First-principles data

Q: What does transition-state theory on HSE06-D3(BJ)//r2SCAN+rVV10 give for the ligand transfer F* + SiH2Cl2 → Cl* + SiH2FCl, which hands Cl to a top Al atom (originally bonded to 3 O and 3 F) on fluorinated α-Al2O3(0001) with 15.3 F/nm² (1.37 nm² cell) (remark: r2SCAN+rVV10 missed its lab check on barriers; a surface atom is also pulled from its site)?
A: The log10 of the gas-surface reaction rate per open site in s⁻¹ at 1 Torr and 150 °C, gas phase as the initial state is -31.6, the log10 of the gas-surface reaction rate per open site in s⁻¹ at 1 Torr and 250 °C, gas phase as the initial state is -25.3, the log10 of the gas-surface reaction rate per open site in s⁻¹ at 1 Torr and 350 °C, gas phase as the initial state is -20.9, the log10(k/s⁻¹) from the adsorbed state at 150 °C is -24.7, the log10(k/s⁻¹) from the adsorbed state at 250 °C is -17.6 and the log10(k/s⁻¹) from the adsorbed state at 350 °C is -12.9.

Q: What does transition-state theory on rev-vdW-DF2//r2SCAN+rVV10 give for the ligand transfer F* + SiHCl(CH3)2 → H* + SiFCl(CH3)2, which hands H to a top La atom (originally bonded to 9 F) on LaF3(0001) slab (1.33 nm² cell) (remark: r2SCAN+rVV10 missed its lab check on barriers; a higher saddle may lie on the way; a lower path may exist; the barrier may be largely the molecule's release from another site; the products lie above the transition state; the saddle covers only a later part of the step)?
A: The log10 of the gas-surface reaction rate per open site in s⁻¹ at 1 Torr and 150 °C, gas phase as the initial state is -8.3, the log10 of the gas-surface reaction rate per open site in s⁻¹ at 1 Torr and 250 °C, gas phase as the initial state is -6.8, the log10 of the gas-surface reaction rate per open site in s⁻¹ at 1 Torr and 350 °C, gas phase as the initial state is -5.7, the log10(k/s⁻¹) from the adsorbed state at 150 °C is -1.0, the log10(k/s⁻¹) from the adsorbed state at 250 °C is 1.4 and the log10(k/s⁻¹) from the adsorbed state at 350 °C is 3.1.

Q: What does transition-state theory on ωB97M-V//r2SCAN+rVV10 give for the etch step (*Ge)2(*GeH)Ge(SH) + HCl(g) → (*Ge)(*GeH)GeCl(SH) + *GeH (HCl breaking the Ge-Ge back bond) on Ge(100)-(2×1) bearing one H and one SH per dimer, with the SH groups lined up along one side of the row (at a site where one Ge atom starts bonded to S at 2.26, Ge at 2.45, Ge at 2.46, Ge at 2.50 Å, 1.28 nm² cell) (remark: r2SCAN+rVV10 missed its lab check on barriers; a lower path may exist)?
A: The log10 of the gas-surface reaction rate per open site in s⁻¹ at 1 Torr and 25 °C, gas phase as the initial state is -17.4, the log10 of the gas-surface reaction rate per open site in s⁻¹ at 1 Torr and 250 °C, gas phase as the initial state is -8.8, the log10 of the gas-surface reaction rate per open site in s⁻¹ at 1 Torr and 600 °C, gas phase as the initial state is -4.0, the log10(k/s⁻¹) from the adsorbed state at 25 °C is -10.9 and the log10(k/s⁻¹) from the adsorbed state at 250 °C is -0.7.

Task: estimate the transition-state theory on RPBE//r2SCAN+rVV10 result for the reaction O-InEt2* + H2O → O-InEt(OH)* + C2H6 (co-reactant's ligand exchange; following O-H* + InEt3 → O-InEt2* + C2H6; the grafted In is bonded to one O and one OH of the surface) on hydroxylated rutile SnO2(110), with 4.7 terminal OH and 4.7 bridging OH per nm² (1.29 nm² cell) (remark: r2SCAN+rVV10 missed its lab check on barriers; a higher saddle may lie on the way; sensitive to the slab's thickness).
Answer: common logarithm of the barrier-crossing frequency per free site, in s⁻¹, from the gas at 1 Torr and 100 °C -7.2, common logarithm of the barrier-crossing frequency per free site, in s⁻¹, from the gas at 1 Torr and 200 °C -5.3, common logarithm of the barrier-crossing frequency per free site, in s⁻¹, from the gas at 1 Torr and 300 °C -4.0, common logarithm of the barrier-crossing frequency per free site, in s⁻¹, from the gas at 1 Torr and 400 °C -3.1, log10(k/s⁻¹) from the adsorbed state at 100 °C -0.4 and log10(k/s⁻¹) from the adsorbed state at 200 °C 2.4

Q: What does transition-state theory on rev-vdW-DF2//r2SCAN+rVV10 give for the etch step (*Si)SiF3 + Br(g) → *Si• + SiBrF3(g) (Br• breaking the last Si-Si back bond; once the site has reacted with 2 F2) on F-terminated Si(110) with one F per top-layer Si atom (1.25 nm² cell) (remark: r2SCAN+rVV10 missed its lab check on barriers; a lower path may exist; semilocal DFT tends to lower or remove radicals' barriers; without the halogen atom's spin-orbit coupling)?
A: The log10 of the gas-surface reaction rate per open site in s⁻¹ at 1 Torr and 25 °C, gas phase as the initial state is 1.7, the log10 of the gas-surface reaction rate per open site in s⁻¹ at 1 Torr and 250 °C, gas phase as the initial state is 2.8 and the log10 of the gas-surface reaction rate per open site in s⁻¹ at 1 Torr and 600 °C, gas phase as the initial state is 3.4.

Q: What does transition-state theory on ωB97M-V//r2SCAN+rVV10 give for the reaction PH3(g) → PH2* + H* (dissociative adsorption; PH2 goes to the Ga atom and H to the P atom) at two bonded surface atoms (bare Ga and bare P) on clean GaAs(110) (1.35 nm² cell) (remark: r2SCAN+rVV10 missed its lab check on barriers)?
A: The common logarithm of the barrier-crossing frequency per free site, in s⁻¹, from the gas at 1 Torr and 400 °C is -3.1, the common logarithm of the barrier-crossing frequency per free site, in s⁻¹, from the gas at 1 Torr and 550 °C is -2.0, the common logarithm of the barrier-crossing frequency per free site, in s⁻¹, from the gas at 1 Torr and 700 °C is -1.3, the log10(k/s⁻¹) from the adsorbed state at 400 °C is 1.6, the log10(k/s⁻¹) from the adsorbed state at 550 °C is 3.5 and the log10(k/s⁻¹) from the adsorbed state at 700 °C is 4.9.

Task: estimate the transition-state theory on ωB97M-V//r2SCAN+rVV10 result for the reaction O-H* + AlMe3 → O-AlMe2* + CH4 (first ligand exchange) on GaAs(110), with one OH on each top Ga and one H on each top As (1.35 nm² cell) (remark: r2SCAN+rVV10 missed its lab check on barriers).
Answer: common logarithm of the barrier-crossing frequency per free site, in s⁻¹, from the gas at 1 Torr and 300 °C 4.3, common logarithm of the barrier-crossing frequency per free site, in s⁻¹, from the gas at 1 Torr and 400 °C 3.5, log10(k/s⁻¹) from the adsorbed state at 100 °C 2.0, log10(k/s⁻¹) from the adsorbed state at 200 °C 4.3, log10(k/s⁻¹) from the adsorbed state at 300 °C 5.9 and log10(k/s⁻¹) from the adsorbed state at 400 °C 7.0

Q: What does transition-state theory on RPBE//r2SCAN+rVV10 give for the reaction O-Si(OEt)3* + N2H4 → O-Si(OEt)2(NHNH2)* + EtOH (co-reactant's ligand exchange; following O-H* + Si(OEt)4 → O-Si(OEt)3* + EtOH; the grafted Si is bonded to one O of the surface) on α-cristobalite SiO2(101) surface with 4.9 single silanol groups/nm² (1.63 nm² cell) (remark: r2SCAN+rVV10 missed its lab check on barriers; a higher saddle may lie on the way)?
A: The common logarithm of the reaction rate in s⁻¹ per open site under 1 Torr of reactant gas at 100 °C is -15.0, the common logarithm of the reaction rate in s⁻¹ per open site under 1 Torr of reactant gas at 200 °C is -11.7, the common logarithm of the reaction rate in s⁻¹ per open site under 1 Torr of reactant gas at 300 °C is -9.6, the common logarithm of the reaction rate in s⁻¹ per open site under 1 Torr of reactant gas at 400 °C is -8.1, the log10(k/s⁻¹) from the adsorbed state at 100 °C is -6.6 and the log10(k/s⁻¹) from the adsorbed state at 200 °C is -2.8.

Task: estimate the transition-state theory on rev-vdW-DF2//r2SCAN+rVV10 result for the reaction NH3(g) → NH2* + H* (dissociative adsorption; NH2 goes to the B atom and H to the N atom) at two bonded surface atoms (bare B and bare N) on clean GaN(10-10) surface (1.32 nm² cell) (remark: r2SCAN+rVV10 missed its lab check on barriers; a higher saddle may lie on the way).
Answer: common logarithm of the barrier-crossing frequency per free site, in s⁻¹, from the gas at 1 Torr and 700 °C 1.8, common logarithm of the barrier-crossing frequency per free site, in s⁻¹, from the gas at 1 Torr and 900 °C 2.0 and common logarithm of the barrier-crossing frequency per free site, in s⁻¹, from the gas at 1 Torr and 1100 °C 2.1

Task: estimate the transition-state theory on r2SCAN+rVV10 result for the reaction AsH3(g) + H* → AsH2* + H2(g) (exchange with a surface group; the two bonds swap partners) at a surface Sn atom next to Ge on Ge(001)-(2×1)-H surface (2.56 nm² cell) (remark: not checked against measurements).
Answer: common logarithm of the barrier-crossing frequency per free site, in s⁻¹, from the gas at 1 Torr and 300 °C -8.5, common logarithm of the barrier-crossing frequency per free site, in s⁻¹, from the gas at 1 Torr and 400 °C -6.7, common logarithm of the barrier-crossing frequency per free site, in s⁻¹, from the gas at 1 Torr and 500 °C -5.5 and log10(k/s⁻¹) from the adsorbed state at 300 °C -0.1

Q: What does transition-state theory on r2SCAN+rVV10 give for the ligand transfer F* + BBr3 → Br* + BFBr2, which hands Br to a top Zr atom (originally bonded to 5 F and 3 O) on fluorine-terminated m-ZrO2(-111) with a F surface density of 18.0 nm⁻² (1.33 nm² cell) (remark: this method missed its lab check on barriers; a higher saddle may lie on the way; the starting site has a lower form; the surface is metastable, as it has a lower form)?
A: The log10 of the gas-surface reaction rate per open site in s⁻¹ at 1 Torr and 150 °C, gas phase as the initial state is 0.8, the log10 of the gas-surface reaction rate per open site in s⁻¹ at 1 Torr and 250 °C, gas phase as the initial state is 0.8, the log10 of the gas-surface reaction rate per open site in s⁻¹ at 1 Torr and 350 °C, gas phase as the initial state is 0.8, the log10(k/s⁻¹) from the adsorbed state at 150 °C is 7.3, the log10(k/s⁻¹) from the adsorbed state at 250 °C is 8.2 and the log10(k/s⁻¹) from the adsorbed state at 350 °C is 8.8.

Task: estimate the transition-state theory on ωB97M-V//r2SCAN+rVV10 result for the ligand transfer F* + GeCl4 → Cl* + GeFCl3, which hands Cl to a top Ga atom (originally bonded to 5 F) on five-coordinate site of GaF3(01-12) (2.01 nm² cell) (remark: r2SCAN+rVV10 missed its lab check on barriers; the products lie above the transition state).
Answer: log10 of the gas-surface reaction rate per open site in s⁻¹ at 1 Torr and 350 °C, gas phase as the initial state 3.9, log10(k/s⁻¹) from the adsorbed state at 150 °C 9.3, log10(k/s⁻¹) from the adsorbed state at 250 °C 9.7 and log10(k/s⁻¹) from the adsorbed state at 350 °C 10.0

Q: What does transition-state theory on RPBE//r2SCAN+rVV10 give for the etch step CF3I(g) → CF3 (on 1 O and 1 Ti) + I (on 1 Ti) (CF3I breaking its C-I bond) on bare anatase TiO2(101) (1.16 nm² cell) (remark: not checked against measurements)?
A: The log10 of the elementary-step rate per free surface site in s⁻¹ from the gas at p = 1 Torr and T = 25 °C is -41.7, the log10 of the elementary-step rate per free surface site in s⁻¹ from the gas at p = 1 Torr and T = 250 °C is -23.1 and the log10 of the elementary-step rate per free surface site in s⁻¹ from the gas at p = 1 Torr and T = 600 °C is -13.0.

Task: estimate the transition-state theory on HSE06-D3(BJ)//r2SCAN+rVV10 with a ωB97M-V cluster correction result for the etch step (*Ge)(*Si)GeCl2 + Cl(g) → (*Ge)GeCl3 + *Si• (Cl• breaking the Ge-Si back bond, from the Ge side; once the site has reacted with 1 Cl2) on Si0.5Ge0.5(100)-(2×1), with one Cl on each dimer atom (at a site where one Ge atom starts bonded to Cl at 2.18, Cl at 2.27, Si at 2.44, Ge at 2.53 Å, 1.22 nm² cell) (remark: r2SCAN+rVV10 missed its lab check on barriers; includes the strain of a crowded layer; one random arrangement of the alloy; semilocal DFT tends to lower or remove radicals' barriers; the path was followed in a higher electronic state; the saddle may be that of another motion; without the halogen atom's spin-orbit coupling).
Answer: log10 of the gas-surface reaction rate per open site in s⁻¹ at 1 Torr and 25 °C, gas phase as the initial state 3.8, log10 of the gas-surface reaction rate per open site in s⁻¹ at 1 Torr and 250 °C, gas phase as the initial state 4.0 and log10 of the gas-surface reaction rate per open site in s⁻¹ at 1 Torr and 600 °C, gas phase as the initial state 4.1

Task: estimate the transition-state theory on HSE06-D3(BJ)//r2SCAN+rVV10 result for the ligand transfer F* + BCl3 → Cl* + BFCl2, which hands Cl to a top Al atom (originally bonded to 5 F) on amorphous AlF3 (1.39 nm² cell) (remark: r2SCAN+rVV10 missed its lab check on barriers; one site of one small amorphous model; the barrier may be largely the molecule's release from another site).
Answer: log10 of the gas-surface reaction rate per open site in s⁻¹ at 1 Torr and 150 °C, gas phase as the initial state 1.5, log10 of the gas-surface reaction rate per open site in s⁻¹ at 1 Torr and 250 °C, gas phase as the initial state 1.4, log10 of the gas-surface reaction rate per open site in s⁻¹ at 1 Torr and 350 °C, gas phase as the initial state 1.4, log10(k/s⁻¹) from the adsorbed state at 150 °C 5.2, log10(k/s⁻¹) from the adsorbed state at 250 °C 6.5 and log10(k/s⁻¹) from the adsorbed state at 350 °C 7.4

Task: estimate the transition-state theory on rev-vdW-DF2//r2SCAN+rVV10 result for the etch step CH3F(g) → CH3 (on 1 Al) + F (on 1 Al) (CH3F breaking its C-F bond) on pristine Al(111) surface (1.10 nm² cell) (remark: not checked against measurements).
Answer: log10 of the gas-surface reaction rate per open site in s⁻¹ at 1 Torr and 25 °C, gas phase as the initial state -2.5, log10 of the gas-surface reaction rate per open site in s⁻¹ at 1 Torr and 250 °C, gas phase as the initial state 0.1, log10 of the gas-surface reaction rate per open site in s⁻¹ at 1 Torr and 600 °C, gas phase as the initial state 1.7, log10(k/s⁻¹) from the adsorbed state at 25 °C 4.5 and log10(k/s⁻¹) from the adsorbed state at 250 °C 7.9

Task: estimate the transition-state theory on HSE06-D3(BJ)//r2SCAN+rVV10 result for the reaction O-H* + SiH4 → O-SiH3* + H2 (first ligand exchange) on hydroxylated monoclinic HfO2(-111), with 2.3 terminal OH and 2.3 bridging OH per nm² (1.31 nm² cell) (remark: r2SCAN+rVV10 missed its lab check on barriers; the saddle may be that of another motion; this method's largest rise lies between other states).
Answer: common logarithm of the reaction rate in s⁻¹ per open site under 1 Torr of reactant gas at 100 °C 2.4, common logarithm of the reaction rate in s⁻¹ per open site under 1 Torr of reactant gas at 200 °C 2.1, common logarithm of the reaction rate in s⁻¹ per open site under 1 Torr of reactant gas at 300 °C 1.9, common logarithm of the reaction rate in s⁻¹ per open site under 1 Torr of reactant gas at 400 °C 1.8, log10(k/s⁻¹) from the adsorbed state at 100 °C 6.6 and log10(k/s⁻¹) from the adsorbed state at 200 °C 7.9

Q: What does transition-state theory on r2SCAN+rVV10 give for the reaction C2H2(g) → C2H2* (addition to dangling bonds; one C atom bonds to the bare site) at a bare Si atom on otherwise H-covered 3C-SiC(001)-2×1 (a neighbouring Si bears H, 1.52 nm² cell) (remark: this method missed its lab check on barriers)?
A: The common logarithm of the barrier-crossing frequency per free site, in s⁻¹, from the gas at 1 Torr and 1100 °C is 4.1, the common logarithm of the barrier-crossing frequency per free site, in s⁻¹, from the gas at 1 Torr and 1350 °C is 4.1 and the common logarithm of the barrier-crossing frequency per free site, in s⁻¹, from the gas at 1 Torr and 1600 °C is 4.2.

Task: estimate the transition-state theory on r2SCAN+rVV10 result for the etch step (*NH)2(*O)Si(OH) + H2O(g) → (*NH)2Si(OH)2 + *OH (H2O breaking the Si-O back bond) on amorphous Si2N2O surface with 1.7 NH2/nm², 3.4 OH/nm² and 3.4 NH/nm² (at the Si that starts bonded to O at 1.62, O at 1.66, N at 1.70 and N at 1.73 Å, whose 1.66 Å bond breaks, 1.18 nm² cell) (remark: this method missed its lab check on barriers; a lower path may exist; its edge-sharing tetrahedra may be unusually reactive; one patch of a glass that a learned potential made; one site of one small amorphous model; the surface is metastable, as it has a lower form).
Answer: log10 of the elementary-step rate per free surface site in s⁻¹ from the gas at p = 1 Torr and T = 250 °C -11.8, log10 of the elementary-step rate per free surface site in s⁻¹ from the gas at p = 1 Torr and T = 600 °C -6.0, log10(k/s⁻¹) for barrier crossing from the adsorbed state at 25 °C -23.1, log10(k/s⁻¹) for barrier crossing from the adsorbed state at 250 °C -7.7 and log10(k/s⁻¹) for barrier crossing from the adsorbed state at 600 °C 0.4

Q: What does transition-state theory on ωB97M-V//r2SCAN+rVV10 give for the reaction H2(g) + CH3* → H* + CH4(g) (exchange with a surface group; the molecule's H atom bonds to the surface group's C atom, and the rest of the molecule stays on the surface) at a surface In atom on otherwise clean InP(110) (a neighbouring P bears H, 1.47 nm² cell) (remark: not checked against measurements)?
A: The common logarithm of the barrier-crossing frequency per free site, in s⁻¹, from the gas at 1 Torr and 400 °C is -7.3, the common logarithm of the barrier-crossing frequency per free site, in s⁻¹, from the gas at 1 Torr and 550 °C is -5.4 and the common logarithm of the barrier-crossing frequency per free site, in s⁻¹, from the gas at 1 Torr and 700 °C is -4.0.

Q: What does transition-state theory on r2SCAN+rVV10 give for the reaction H2(g) + CH3* → H* + CH4(g) (exchange with a surface group; the molecule's H atom bonds to the surface group's C atom, and the rest of the molecule stays on the surface) at a surface In atom on otherwise unpassivated InSb(110) surface (a neighbouring Sb bears H, 1.80 nm² cell) (remark: not checked against measurements)?
A: The common logarithm of the barrier-crossing frequency per free site, in s⁻¹, from the gas at 1 Torr and 300 °C is -7.8, the common logarithm of the barrier-crossing frequency per free site, in s⁻¹, from the gas at 1 Torr and 400 °C is -6.2 and the common logarithm of the barrier-crossing frequency per free site, in s⁻¹, from the gas at 1 Torr and 500 °C is -5.0.

Task: estimate the transition-state theory on HSE06-D3(BJ)//r2SCAN+rVV10 result for the etch step SF6(g) → F (on 1 W) + SF5 (on 1 O) (SF6 breaking its S-F bond) on WO3(001) (monoclinic phase, bare surface) (1.08 nm² cell) (remark: not checked against measurements; a lower path may exist).
Answer: log10 of the gas-surface reaction rate per open site in s⁻¹ at 1 Torr and 25 °C, gas phase as the initial state -43.6, log10 of the gas-surface reaction rate per open site in s⁻¹ at 1 Torr and 250 °C, gas phase as the initial state -24.0, log10 of the gas-surface reaction rate per open site in s⁻¹ at 1 Torr and 600 °C, gas phase as the initial state -13.3, log10(k/s⁻¹) from the adsorbed state at 25 °C -38.9, log10(k/s⁻¹) from the adsorbed state at 250 °C -16.9 and log10(k/s⁻¹) from the adsorbed state at 600 °C -5.2

Q: What does transition-state theory on rev-vdW-DF2//r2SCAN+rVV10 give for the ligand transfer O* + SOBr2 → O-SOBr* + Br*, which hands Br to a top Mg atom (originally bonded to 5 O) on clean MgO(100) slab (1.41 nm² cell) (remark: not checked against measurements; the ligand ends on another atom)?
A: The log10 of the gas-surface reaction rate per open site in s⁻¹ at 1 Torr and 350 °C, gas phase as the initial state is 4.2, the log10(k/s⁻¹) from the adsorbed state at 150 °C is 5.1, the log10(k/s⁻¹) from the adsorbed state at 250 °C is 6.5 and the log10(k/s⁻¹) from the adsorbed state at 350 °C is 7.5.

Q: What does transition-state theory on rev-vdW-DF2//r2SCAN+rVV10 give for the etch step CH3F(g) → CH3 (on 2 Cu) + F (on 2 Cu) (CH3F breaking its C-F bond) on bare Cu(110) (1.08 nm² cell) (remark: not checked against measurements; its electronic state is in doubt)?
A: The log10 of the gas-surface reaction rate per open site in s⁻¹ at 1 Torr and 25 °C, gas phase as the initial state is -13.0, the log10 of the gas-surface reaction rate per open site in s⁻¹ at 1 Torr and 250 °C, gas phase as the initial state is -5.8, the log10 of the gas-surface reaction rate per open site in s⁻¹ at 1 Torr and 600 °C, gas phase as the initial state is -1.6, the log10(k/s⁻¹) from the adsorbed state at 25 °C is -5.8 and the log10(k/s⁻¹) from the adsorbed state at 250 °C is 2.4.

Q: What does transition-state theory on rev-vdW-DF2//r2SCAN+rVV10 give for the etch step (*N)2SiF2 + CHF3(g) → (*N)SiF3 + *N(CHF2) (CHF3 breaking the Si-N back bond; once the site has reacted with 1 HF; the site also has a dative bond to *NH2) on NH2/NH-terminated β-Si3N4(0001) (6.0 NH2/nm², 6.0 NH/nm²) (1.50 nm² cell) (remark: r2SCAN+rVV10 missed its lab check on barriers)?
A: The log10 of the elementary-step rate per free surface site in s⁻¹ from the gas at p = 1 Torr and T = 25 °C is -41.6, the log10 of the elementary-step rate per free surface site in s⁻¹ from the gas at p = 1 Torr and T = 250 °C is -23.4, the log10 of the elementary-step rate per free surface site in s⁻¹ from the gas at p = 1 Torr and T = 600 °C is -13.5, the log10(k/s⁻¹) for barrier crossing from the adsorbed state at 25 °C is -37.9, the log10(k/s⁻¹) for barrier crossing from the adsorbed state at 250 °C is -17.0 and the log10(k/s⁻¹) for barrier crossing from the adsorbed state at 600 °C is -5.8.

Q: What does transition-state theory on r2SCAN+rVV10 give for the reaction GeH4(g) + H* → GeH3* + H2(g) (exchange with a surface group; the molecule's H atom bonds to the surface group's H atom, and the rest of the molecule stays on the surface) at a surface Ga atom on H-covered GaN(0001) surface (H on three top atoms in four, 1.05 nm² cell) (remark: not checked against measurements)?
A: The common logarithm of the barrier-crossing frequency per free site, in s⁻¹, from the gas at 1 Torr and 700 °C is 1.3, the common logarithm of the barrier-crossing frequency per free site, in s⁻¹, from the gas at 1 Torr and 900 °C is 1.7, the common logarithm of the barrier-crossing frequency per free site, in s⁻¹, from the gas at 1 Torr and 1100 °C is 2.0, the log10(k/s⁻¹) from the adsorbed state at 700 °C is 7.0, the log10(k/s⁻¹) from the adsorbed state at 900 °C is 7.8 and the log10(k/s⁻¹) from the adsorbed state at 1100 °C is 8.4.

Task: estimate the transition-state theory on RPBE//r2SCAN+rVV10 result for the reaction N-TiBr3* + NH3 → N-TiBr2(NH2)* + HBr (co-reactant's ligand exchange; following N-H* + TiBr4 → N-TiBr3* + HBr; the grafted Ti is bonded to one N and two NH of the surface) on TiN(111) surface with every next-layer N site occupied by NH (0.93 nm² cell) (remark: r2SCAN+rVV10 missed its lab check on barriers; a higher saddle may lie on the way; a lower path may exist).
Answer: common logarithm of the barrier-crossing frequency per free site, in s⁻¹, from the gas at 1 Torr and 100 °C -14.0, common logarithm of the barrier-crossing frequency per free site, in s⁻¹, from the gas at 1 Torr and 200 °C -10.5, common logarithm of the barrier-crossing frequency per free site, in s⁻¹, from the gas at 1 Torr and 300 °C -8.2, common logarithm of the barrier-crossing frequency per free site, in s⁻¹, from the gas at 1 Torr and 400 °C -6.5, log10(k/s⁻¹) from the adsorbed state at 100 °C -7.4 and log10(k/s⁻¹) from the adsorbed state at 200 °C -3.2

Task: estimate the transition-state theory on HSE06-D3(BJ)//r2SCAN+rVV10 result for the reaction OH* + EtSH → SEt* + H2O (surface group's replacement) on amorphous InGaZnO4 surface with 6.9 OH groups per square nanometer (1.16 nm² cell) (remark: not checked against measurements; one patch of a glass that a learned potential made).
Answer: common logarithm of the reaction rate in s⁻¹ per open site under 1 Torr of reactant gas at 300 °C 4.3, common logarithm of the reaction rate in s⁻¹ per open site under 1 Torr of reactant gas at 400 °C 3.7, log10(k/s⁻¹) from the adsorbed state at 100 °C 9.4, log10(k/s⁻¹) from the adsorbed state at 200 °C 10.0, log10(k/s⁻¹) from the adsorbed state at 300 °C 10.4 and log10(k/s⁻¹) from the adsorbed state at 400 °C 10.6

Task: estimate the transition-state theory on HSE06-D3(BJ)//r2SCAN+rVV10 result for the etch step *ZnF + HF(g) → *ZnF-F + H (on 1 O), where F is shared with Zn and Zn (HF splitting its H-F bond) on fluorinated w-ZnO(0001) bearing 5.6 bridging F per nm² (at a site with one Zn that starts bonded to O at 1.93, O at 1.93, O at 1.94 and F at 2.07 Å, 1.08 nm² cell) (remark: not checked against measurements; a barrierless path may exist; the polar slab has an unscreened field).
Answer: log10 of the elementary-step rate per free surface site in s⁻¹ from the gas at p = 1 Torr and T = 250 °C -0.7, log10 of the elementary-step rate per free surface site in s⁻¹ from the gas at p = 1 Torr and T = 600 °C 0.7, log10(k/s⁻¹) for barrier crossing from the adsorbed state at 25 °C -8.9, log10(k/s⁻¹) for barrier crossing from the adsorbed state at 250 °C 0.6 and log10(k/s⁻¹) for barrier crossing from the adsorbed state at 600 °C 5.6

Q: What does transition-state theory on RPBE//r2SCAN+rVV10 give for the ligand transfer Cl* + HCOOH → HCOO* + HCl, which hands HCOO to the added Co atom (originally bonded to 4 Cl) on CoCl2(10-14) plus one CoCl2 unit (1.49 nm² cell) (remark: r2SCAN+rVV10 missed its lab check on barriers; a lower path may exist; the products lie above the transition state; the saddle may be that of another motion; this method's largest rise lies between other states)?
A: The log10 of the gas-surface reaction rate per open site in s⁻¹ at 1 Torr and 250 °C, gas phase as the initial state is -2.4, the log10 of the gas-surface reaction rate per open site in s⁻¹ at 1 Torr and 350 °C, gas phase as the initial state is -1.8, the log10(k/s⁻¹) from the adsorbed state at 150 °C is 2.4, the log10(k/s⁻¹) from the adsorbed state at 250 °C is 4.6 and the log10(k/s⁻¹) from the adsorbed state at 350 °C is 6.0.

Task: estimate the transition-state theory on HSE06-D3(BJ)//r2SCAN+rVV10 result for the etch step CF3I(g) → CF3 (on 1 O) + I (on 1 Ge) (CF3I breaking its C-I bond) on clean rutile GeO2(110) surface (1.07 nm² cell) (remark: not checked against measurements; sensitive to the slab's thickness).
Answer: log10 of the elementary-step rate per free surface site in s⁻¹ from the gas at p = 1 Torr and T = 250 °C -10.6, log10 of the elementary-step rate per free surface site in s⁻¹ from the gas at p = 1 Torr and T = 600 °C -5.7, log10(k/s⁻¹) for barrier crossing from the adsorbed state at 25 °C -19.9, log10(k/s⁻¹) for barrier crossing from the adsorbed state at 250 °C -5.9 and log10(k/s⁻¹) for barrier crossing from the adsorbed state at 600 °C 1.5

Q: What does transition-state theory on HSE06-D3(BJ)//r2SCAN+rVV10 give for the reaction SiH3(g) + H* → SiH4(g) (abstraction by a radical) at a surface C atom on H-terminated diamond(111) (0.88 nm² cell) (remark: r2SCAN+rVV10 missed its lab check on barriers)?
A: The common logarithm of the barrier-crossing frequency per free site, in s⁻¹, from the gas at 1 Torr and 700 °C is 2.5, the common logarithm of the barrier-crossing frequency per free site, in s⁻¹, from the gas at 1 Torr and 900 °C is 2.9 and the common logarithm of the barrier-crossing frequency per free site, in s⁻¹, from the gas at 1 Torr and 1100 °C is 3.3.